Simulation summary

formula	case	method	ionisation energy [eV]
Hf3PtS8	neutral missing sulfur atom (site 2 of 4) in a sheet, calculated in a cell of 36 atoms	HLE16	7.4